formula; symmetry; case; theory; remark; result
adsorbate-free RuO2(110); -; ordered monolayer of the sulfonic acid C6H6O3S (R-SO3H → RSO3* + H*, R = phenyl, H* on a surface anion); r2SCAN+rVV10 on rev-vdW-DF2 geometries; "this kind of calculation missed its lab check; r2SCAN+rVV10's magnetism here may be an artefact; at one density or more, not every molecule is bonded to the surface; at one density or more, without spin, though the layer may be magnetic"; SAM packing density with the lowest energy per adsorbate (2.55 vs 3.4 vs 5.1) 2.55 molecules/nm²
B1 PbS; -; Mn interstitial defect (Mn_i); r2SCAN+rVV10 with HSE06 band edges; "a lower state may be missing; a further charge may be stable; this method missed its lab check"; "maximum stable charge state 2 e; lowest stable net charge 1 e"
monoclinic HfO2, space group P21/c, doped with aluminum (12.5% of cation sites) and containing 3.12% compensating oxygen vacancies; -; clamped to the polar phase's (001) plane at 0% biaxial strain, in its own lowest orientation, one quasi-random Hf28Al4O62 cell; HSE06 on r2SCAN+rVV10 geometries; "not checked against measurements; a more distorted form of the stress-free polar phase is lower"; "HOMO offset relative to the polar Pca2_1 film, with levels aligned at the anions -0.01 eV; lowest unoccupied level relative to that of the polar Pca21 film, aligned at the anions 0.04 eV"
4H-SiC; P6_3mc, #186; Al–Mg complex (Al_Si–Mg_Si), in its lowest form at each charge; DFT-HSE06; "the spin is unsure; not checked against measurements"; "(0/-1) charge transition level above the VBM at -1.5% hydrostatic volume change 0.739 eV; (0/-1) charge transition level above the VBM at +1.5% hydrostatic volume change 0.731 eV; CTL (0/-1) referenced to the valence band edge, -2% in-plane biaxial strain on (001) 0.741 eV; CTL (0/-1) referenced to the valence band edge, +2% in-plane biaxial strain on (001) 0.580 eV; (0/-1) charge transition level above the VBM at -1% strain under uniaxial stress along [100], most favorable defect orientation 0.667 eV; (0/-1) charge transition level above the VBM at +1% strain under uniaxial stress along [100], most favorable defect orientation 0.658 eV"
a-GaZnO (Ga:Zn = 5:1); -; "O atom (bonded to 3 Ga; 3.00 Å from the defect) at an O vacancy with one H 2.4 Å away (charge -1; as H on metal; the missing O was bonded to 2 Ga and 1 Zn; the metals nearest to the vacant site are Ga at 1.5 Å, Zn at 1.7 Å, Ga at 2.1 Å, Ga at 2.6 Å and Ga at 2.9 Å)"; HSE06 on r2SCAN geometries; "such values missed their lab check; a learned potential made the glass; metals trap two of the electrons; the sign means little, as η is near 1"; ¹⁷O quadrupole coupling constant (C_Q) -4.89 MHz
reaction Cu(P(CH3)3)Cp(g) + 1/2 CH3CH2OH(g) → Cu(s) + CpH(g) + P(CH3)3(g) + 1/2 CH3CHO(g); -; -; CCSD(T) with measured sublimation enthalpies; -; enthalpy change of the reaction at 298 K 0.63 eV
GaN; P6_3mc, #186; Ni interstitial at a perfect basal screw dislocation, Burgers vector 1/3⟨11-20⟩, line along ⟨11-20⟩, core structure: shuffle set, in the middle of a six-membered ring, one defect per 12.7 Å of line; HSE06 on r2SCAN geometries; the same calculation in r2SCAN missed its lab check in Si; "defect–dislocation binding energy at EF = EV + 0.16 eV, positive for attraction 1.81 eV; defect–dislocation binding energy at EF = EV + 2.98 eV, positive for attraction 2.47 eV"
Ni3Si; Pm-3m, #221; interstitial P diffusion, on the way P takes a site of Ni and pushes that atom out, under 1 bar of P2, as if the solution stayed dilute and no compound formed; RPBE + harmonic transition-state theory on rescaled r2SCAN geometries and vibrations; "not checked against measurements; the small cell strains the interstitial, raising its energy; the small cell strains the saddle, raising its energy; one saddle of the network is mostly a move of host atoms, with an assumed prefactor; one hop wasn't confirmed by a DFT saddle, so a barrier may be higher"; "log10 permeability in atoms/(m·s) at 100 °C -13.8; log10 permeability in atoms/(m·s) at 400 °C 0.1; log10 permeability in atoms/(m·s) at 800 °C 6.6"
Hf0.5Zr0.5O2 on SiO2/Si(001); -; "O atom (bonded to 3 Zr at 2.02 to 2.45 Å and 1 Hf at 2.22 Å; 2.3 Å from the defect's centre; 2.7 Å into the amorphous Hf0.5Zr0.5O2 from the SiO2/Hf0.5Zr0.5O2 interface nearest the channel's lower face) at an O vacancy (charge +2; 0.9 Å into the amorphous Hf0.5Zr0.5O2 from the SiO2/Hf0.5Zr0.5O2 interface nearest the channel's lower face) in a stack"; DFT-HSE06; "one small model of the interface; includes a wider rearrangement of the stack; atoms move off their sites"; ground-state O partial charge from intrinsic atomic orbitals -0.81 e
the gas-phase dissociative ionization e⁻ + SbCl2(NEt2) → SbCl2 + NEt2⁺ (rearranged) + 2 e⁻; -; -; PBE0-D3(BJ)//ωB97X-D3(BJ); not checked against measurements; 0 K thermochemical threshold energy 7.45 eV
hydroxyl-covered (0001) face of alpha-Al2O3 bearing 15.3 bridged OH groups per square nanometre; -; "Si atom (in a molecule with no bond to the surface; bonded to O and 3 C) of intact adsorbed SiMe3(OMe), coverage 0.73 per nm²"; r2SCAN on r2SCAN+rVV10 geometries; -; "Bader effective charge of silicon in the ground state 2.91 e; Bader atomic charge q(Si) in the core-hole final state, hole charge counted 2.21 e; Bader electrons gained by the adsorbate upon core-hole creation (overestimates the charge transfer) 0.06"
gaseous Sb(SiMe3)Cl2; -; name: dichloro(trimethylsilyl)antimony; binary-encounter-Bethe (BEB) theory on Hartree-Fock orbitals with an ωB97M-V threshold; not checked against measurements; "10 eV total electron ionisation (EI) cross-section 0.402 Å²; 12 eV total electron ionisation (EI) cross-section 0.992 Å²; 15 eV total electron ionisation (EI) cross-section 3.37 Å²; 20 eV total electron ionisation (EI) cross-section 8.76 Å²; 30 eV total electron ionisation (EI) cross-section 16.0 Å²; 50 eV total electron ionisation (EI) cross-section 21.4 Å²"
fluorine-terminated m-ZrO2(-111) with a F surface density of 18.0 nm⁻²; -; "ligand transfer F* + TiCl4 → Cl* + TiFCl3, which hands Cl to a top Zr atom (originally bonded to 5 F and 3 O; already with 1 Cl in place of as many F), 1.33 nm² cell"; ωB97M-V//r2SCAN+rVV10; "not checked against measurements; the ligand ends on another atom; the starting surface has a lower form; the surface is metastable, as it has a lower form"; "overall reaction energy, separated reactants to separated products 0.06 eV; energy of the desorbed gaseous product relative to its adsorbed state 0.43 eV"
a-InZnO (In:Zn = 1:5); -; O atom (bonded to 1 In and 3 Zn at 1.98 to 2.17 Å), defect-free, quenched sample 3; LAK on r2SCAN geometries; "such values missed their lab check; a learned potential made the glass"; ¹⁷O quadrupole coupling constant (C_Q) 1.27 MHz
diamond cubic Si; -; Au–Mn complex (Au_Si–Mn_i), charge -1, spin 5/2, about C3v symmetry, nucleus: Si with 4 Si at 2.36 to 2.44 Å and 1 Mn at 2.73 Å, 2.73 Å from the atom with the most spin, mean of 3 alike; r2SCAN on HSE06 geometries; sensitive to the k-mesh; net spin within the atom's Voronoi cell 0.036 electrons
amorphous InGaZnO_x (In/Ga/Zn molar ratio 2/1/2); -; "In atom (bonded to 6 O; 3.01 Å from the defect) at an O vacancy with one H 2.2 Å away (charge -1; as H on metal; the missing O was bonded to 3 In and 1 Ga; the metals nearest to the vacant site are Ga at 1.6 Å, In at 2.2 Å, In at 2.5 Å, In at 2.5 Å and Ga at 3.4 Å)"; HSE06 on r2SCAN geometries; "such values missed their lab check, which had only other elements; a learned potential made the glass; it may ionize in a larger cell; metals trap two of the electrons, and in HSE06 such forms are almost never as stable as charge +1"; ¹¹⁵In NQCC (C_Q) -105 MHz
hydroxylated hexagonal La2O3(0001), with 10.0 OH per nm²; -; "C atom (in C2H6AlO; bonded to 2 H, C and Al) of the adsorbed product of the step O-AlEt2* + H2O → O-AlEt(OH)* + C2H6 (earlier: AlEt3 monomer binds at O-H and loses Et as C2H6), coverage 0.83 per nm²"; HSE06 ΔSCF on r2SCAN+rVV10 geometries; "not checked against measurements; one of several forms of this termination; the surface is metastable, as it has a lower form; the product may have lower forms; a little less sure, as it converged slowly"; XPS chemical shift of C 1s with respect to C bound to 2 H, C and Al in gaseous triethylaluminium -1.49 eV
a-InGaO (In:Ga = 1:5); -; O atom (neighbours Ga at 1.86 Å (which has 4 O), Ga at 1.87 Å (5 O), Ga at 2.09 Å (5 O)), defect-free, quenched sample 3; DFT-r2SCAN; "not checked against measurements; a learned potential made the glass"; initial-state ΔBE(O 1s) vs. the O mean in the defect-free film -0.05 eV
O-deficient site (V_O) with added N close to the a-Al2O3/a-InGaZnO4 interface; -; 1.5 Å into the amorphous InGaZnO4 from interface 1; DFT-HSE06; "one site in one model; a metastable level; the glass itself may hold the carrier; the defect moves or rebonds away from this site; a nearby site is lower; a lower state of another sort isn't counted; includes a wider rearrangement of the stack; this method missed its lab check"; +4/+3 trap level above the valence band edge of amorphous InGaZnO4 2.26 eV
the reaction IrF6* → IrF5* + F* on Ir(111) precovered with 5.8 CO per nm²; -; 1.03 nm² cell; harmonic transition-state theory on r2SCAN+rVV10//rev-vdW-DF2; "the same calculation in rev-vdW-DF2 missed its lab check on clean surfaces' barriers; may be too fast, as any rise to the separated fragments isn't counted"; "base-10 logarithm of the forward reaction rate constant in s⁻¹ at 200 °C 11.5; base-10 logarithm of the forward reaction rate constant in s⁻¹ at 300 °C 11.8; base-10 logarithm of the forward reaction rate constant in s⁻¹ at 400 °C 11.9; log10 of the reactive sticking coefficient at 300 °C, neglecting site blocking by the layer 0.0"
amorphous In-Ga-Zn oxide (In:Ga:Zn = 1:2:1); -; "O atom (bonded to 3 Ga; 3.58 Å from the defect) at an O vacancy (charge 0; the missing O was bonded to 1 In and 2 Zn; nearest metals Zn at 1.6 Å, In at 1.6 Å, Zn at 1.9 Å, Ga at 3.4 Å and Ga at 3.6 Å)"; HSE06 on r2SCAN geometries; "such values missed their lab check; a learned potential made the glass"; ¹⁷O quadrupole coupling constant (C_Q) 4.49 MHz
amorphous In-Ga oxide (In:Ga = 1:2); -; O atom (bonded to 1 In and 2 Ga at 1.83 to 2.09 Å) (the highest in coupling of 3 such), defect-free, quenched sample 6; r2SCAN with semicore states; "such values missed their lab check; a learned potential made the glass"; ¹⁷O quadrupole coupling constant (C_Q) 5.83 MHz
gaseous Nb((CH3)3CN)(N(CH3)2)3; -; 10 Pa in 100 Pa of N2; unimolecular rate theory on ωB97M(2)//PBE0-D3(BJ); the same calculation in ωB97M-V missed its lab check on main-group rates; "log k upper limit (base 10, k in s⁻¹) for total one-step unimolecular decomposition at 300 °C -2.0; log k upper limit (base 10, k in s⁻¹) for total one-step unimolecular decomposition at 400 °C 1.1"
AlAs; F-43m, #216; substitutional B on the Al site at the As-core undissociated 60° dislocation, Burgers vector 1/2⟨110⟩, line along ⟨110⟩, glide plane (111), core structure: glide set, with a 5/7 ring and a single period, one defect per 16.1 Å of line; DFT-r2SCAN; this method missed its lab check in Si; "defect–dislocation binding energy at EF = EV + 0.41 eV, positive for attraction 1.32 eV; defect–dislocation binding energy at EF = EV + 1.35 eV, positive for attraction 0.62 eV"